According to AMSET in r²SCAN with spin-orbit coupling, Ba$_2$Sc$_2$O$_5$ in Ima2 (temperature: 300, carriers: electrons, doping: 19) has an n-type carrier mobility at 300 K computed with AMSET of 25 cm²/(V s), a thermoelectric power from AMSET for 10¹⁹ electrons/cm³ at 300 K of -212 μV/K and an AMSET power factor at 300 K and optimal electron doping of 3.5 μW/(cm K²). According to AMSET without the carriers' screening of phonons (r²SCAN's bands fitted to HSE06's, with spin-orbit coupling), GeS2 in I-42d has an n-type carrier mobility at 300 K computed with AMSET of 24 cm²/(V s), an AMSET power factor at 300 K and optimal electron doping of 6.0 μW/(cm K²), a thermoelectric power from AMSET for 10¹⁹ electrons/cm³ at 300 K of -361 μV/K, a ZT at optimal n-type doping (T = 300 K, assumed κ$_L$) of 0.16, an AMSET-calculated n-type mobility at 300 K along the axis with the second-highest mobility of 18 cm²/(V s) and a polar optical phonon scattering rate of electrons in the pure crystal at 300 K of 70.2 per ps. According to AMSET without the carriers' screening of phonons (r²SCAN's bands fitted to HSE06's, with spin-orbit coupling), chalcopyrite NaPN$_2$ in I$\bar{4}$2d has an n-type carrier mobility at 300 K computed with AMSET of 35 cm²/(V s), an AMSET power factor at 300 K and optimal electron doping of 1.8 μW/(cm K²), a thermoelectric power from AMSET for 10¹⁹ electrons/cm³ at 300 K of -236 μV/K, a ZT at optimal n-type doping (T = 300 K, assumed κ$_L$) of 0.05, an AMSET-calculated n-type mobility at 300 K along the axis with the second-highest mobility of 27 cm²/(V s) and a polar optical phonon scattering rate of electrons in the pure crystal at 300 K of 46.6 per ps. At the AMSET without the carriers' screening of phonons (r²SCAN's bands fitted to HSE06's, with spin-orbit coupling) level, BaCaSn in Pnma (temperature: 300, bands: hse06, carriers: electrons, doping: 19) shows an n-type carrier mobility at 300 K computed with AMSET of 105 cm²/(V s), an AMSET-calculated n-type mobility at 300 K along the axis with the second-highest mobility of 58 cm²/(V s), a Fröhlich scattering fraction for electrons in the impurity-free crystal at 300 K of 97 %, a polar optical phonon scattering rate of electrons in the pure crystal at 300 K of 52.9 per ps, an AMSET carrier mobility at an n-type doping level of 10¹⁹ cm⁻³ and T = 300 K of 90 cm²/(V s) and an n-type electrical conductivity from AMSET at a carrier density of 10¹⁹ cm⁻³ and T = 300 K of 144 S/cm. According to AMSET without the carriers' screening of phonons (r²SCAN's bands fitted to HSE06's, with spin-orbit coupling), half-Heusler ScNiBi has an n-type carrier mobility at 300 K computed with AMSET of 225 cm²/(V s), an AMSET power factor at 300 K and optimal electron doping of 69.7 μW/(cm K²), a thermoelectric power from AMSET for 10¹⁹ electrons/cm³ at 300 K of -379 μV/K, a ZT at optimal n-type doping (T = 300 K, assumed κ$_L$) of 1.13, an AMSET-calculated n-type mobility at 300 K along the axis with the second-highest mobility of 225 cm²/(V s) and a polar optical phonon scattering rate of electrons in the pure crystal at 300 K of 11.8 per ps. According to AMSET without the carriers' screening of phonons (r²SCAN's bands fitted to HSE06's, with spin-orbit coupling), PbLa$_2$Te$_4$ in I$\bar{4}$2d has an n-type carrier mobility at 300 K computed with AMSET of 28 cm²/(V s), an AMSET power factor at 300 K and optimal electron doping of 3.8 μW/(cm K²), a thermoelectric power from AMSET for 10¹⁹ electrons/cm³ at 300 K of -258 μV/K, a ZT at optimal n-type doping (T = 300 K, assumed κ$_L$) of 0.11, an AMSET-calculated n-type mobility at 300 K along the axis with the second-highest mobility of 14 cm²/(V s) and a polar optical phonon scattering rate of electrons in the pure crystal at 300 K of 128.9 per ps. At the AMSET without the carriers' screening of phonons (r²SCAN's bands fitted to HSE06's, with spin-orbit coupling) level, Zn$_2$GeS$_4$ in I$\bar{4}$ (temperature: 300, bands: hse06, carriers: electrons, doping: 19) shows an n-type carrier mobility at 300 K computed with AMSET of 169 cm²/(V s), an AMSET-calculated n-type mobility at 300 K along the axis with the second-highest mobility of 173 cm²/(V s), a Fröhlich scattering fraction for electrons in the impurity-free crystal at 300 K of 96 %, a polar optical phonon scattering rate of electrons in the pure crystal at 300 K of 36.8 per ps, an AMSET carrier mobility at an n-type doping level of 10¹⁹ cm⁻³ and T = 300 K of 80 cm²/(V s) and an n-type electrical conductivity from AMSET at a carrier density of 10¹⁹ cm⁻³ and T = 300 K of 128 S/cm. According to AMSET without the carriers' screening of phonons (r²SCAN's bands fitted to HSE06's, with spin-orbit coupling), ordered Mg$_{0.75}$Hg$_{0.25}$Te in P$\bar{4}$3m has an n-type carrier mobility at 300 K computed with AMSET of 160 cm²/(V s), an AMSET power factor at 300 K and optimal electron doping of 3.5 μW/(cm K²), a thermoelectric power from AMSET for 10¹⁹ electrons/cm³ at 300 K of -136 μV/K, a ZT at optimal n-type doping (T = 300 K, assumed κ$_L$) of 0.09, an AMSET-calculated n-type mobility at 300 K along the axis with the second-highest mobility of 160 cm²/(V s) and a polar optical phonon scattering rate of electrons in the pure crystal at 300 K of 63.3 per ps. According to AMSET without the carriers' screening of phonons (r²SCAN's bands fitted to HSE06's, with spin-orbit coupling), Ag2ZnSiTe4 in I-42m has an n-type carrier mobility at 300 K computed with AMSET of 845 cm²/(V s), an AMSET power factor at 300 K and optimal electron doping of 8.4 μW/(cm K²), a thermoelectric power from AMSET for 10¹⁹ electrons/cm³ at 300 K of -120 μV/K, a ZT at optimal n-type doping (T = 300 K, assumed κ$_L$) of 0.16, an AMSET-calculated n-type mobility at 300 K along the axis with the second-highest mobility of 886 cm²/(V s) and a polar optical phonon scattering rate of electrons in the pure crystal at 300 K of 14.6 per ps. At the AMSET (r²SCAN's bands fitted to HSE06's, without spin-orbit coupling) level, ScAlCO in P6$_3$mc (temperature: 300, bands: hse06, carriers: electrons, doping: 19) shows an n-type carrier mobility at 300 K computed with AMSET of 151 cm²/(V s), an AMSET-calculated n-type mobility at 300 K along the axis with the second-highest mobility of 207 cm²/(V s), a Fröhlich scattering fraction for electrons in the impurity-free crystal at 300 K of 85 %, a polar optical phonon scattering rate of electrons in the pure crystal at 300 K of 16.5 per ps, an AMSET carrier mobility at an n-type doping level of 10¹⁹ cm⁻³ and T = 300 K of 99 cm²/(V s) and an n-type electrical conductivity from AMSET at a carrier density of 10¹⁹ cm⁻³ and T = 300 K of 159 S/cm. According to AMSET without the carriers' screening of phonons (r²SCAN's bands fitted to HSE06's, with spin-orbit coupling), KSb$_3$O$_4$Cl$_2$ in Amm2 has an n-type carrier mobility at 300 K computed with AMSET of 11 cm²/(V s), an AMSET power factor at 300 K and optimal electron doping of 2.2 μW/(cm K²), a thermoelectric power from AMSET for 10¹⁹ electrons/cm³ at 300 K of -312 μV/K, a ZT at optimal n-type doping (T = 300 K, assumed κ$_L$) of 0.06, an AMSET-calculated n-type mobility at 300 K along the axis with the second-highest mobility of 16 cm²/(V s) and a polar optical phonon scattering rate of electrons in the pure crystal at 300 K of 175.4 per ps. According to AMSET (r²SCAN's bands fitted to HSE06's, with spin-orbit coupling), Cu2MgSiTe4 in I-42m, no. 121 (temperature: 300, bands: hse06, carriers: electrons, doping: 19) has an n-type carrier mobility at 300 K computed with AMSET of 310 cm²/(V s), an AMSET-calculated n-type mobility at 300 K along the axis with the second-highest mobility of 343 cm²/(V s), a Fröhlich scattering fraction for electrons in the impurity-free crystal at 300 K of 88 %, a polar optical phonon scattering rate of electrons in the pure crystal at 300 K of 13.3 per ps, an AMSET carrier mobility at an n-type doping level of 10¹⁹ cm⁻³ and T = 300 K of 190 cm²/(V s) and an n-type electrical conductivity from AMSET at a carrier density of 10¹⁹ cm⁻³ and T = 300 K of 304 S/cm. At the AMSET without the carriers' screening of phonons (r²SCAN's bands fitted to HSE06's, with spin-orbit coupling) level, Cd2OS in I-42d shows an n-type carrier mobility at 300 K computed with AMSET of 341 cm²/(V s), an AMSET power factor at 300 K and optimal electron doping of 2.3 μW/(cm K²), a thermoelectric power from AMSET for 10¹⁹ electrons/cm³ at 300 K of -92 μV/K, a ZT at optimal n-type doping (T = 300 K, assumed κ$_L$) of 0.06, an AMSET-calculated n-type mobility at 300 K along the axis with the second-highest mobility of 330 cm²/(V s) and a polar optical phonon scattering rate of electrons in the pure crystal at 300 K of 25.6 per ps. At the AMSET without the carriers' screening of phonons (r²SCAN's bands fitted to HSE06's, with spin-orbit coupling) level, Al$_2$TeSe$_4$ in I4/m shows an n-type carrier mobility at 300 K computed with AMSET of 26 cm²/(V s), an AMSET power factor at 300 K and optimal electron doping of 7.2 μW/(cm K²), a thermoelectric power from AMSET for 10¹⁹ electrons/cm³ at 300 K of -261 μV/K, a ZT at optimal n-type doping (T = 300 K, assumed κ$_L$) of 0.14, an AMSET-calculated n-type mobility at 300 K along the axis with the second-highest mobility of 30 cm²/(V s) and a polar optical phonon scattering rate of electrons in the pure crystal at 300 K of 74.7 per ps. At the AMSET, without screening, in r²SCAN with spin-orbit coupling level, PbHfS3 in Pnma (temperature: 300, carriers: electrons, doping: 19) shows an n-type carrier mobility at 300 K computed with AMSET of 20 cm²/(V s), a thermoelectric power from AMSET for 10¹⁹ electrons/cm³ at 300 K of -321 μV/K and an AMSET power factor at 300 K and optimal electron doping of 5.9 μW/(cm K²). According to AMSET without the carriers' screening of phonons (r²SCAN's bands fitted to HSE06's, with spin-orbit coupling), chalcopyrite CuAlTe$_2$ has an n-type carrier mobility at 300 K computed with AMSET of 836 cm²/(V s), an AMSET power factor at 300 K and optimal electron doping of 33.8 μW/(cm K²), a thermoelectric power from AMSET for 10¹⁹ electrons/cm³ at 300 K of -197 μV/K, a ZT at optimal n-type doping (T = 300 K, assumed κ$_L$) of 0.39, an AMSET-calculated n-type mobility at 300 K along the axis with the second-highest mobility of 808 cm²/(V s) and a polar optical phonon scattering rate of electrons in the pure crystal at 300 K of 9.0 per ps.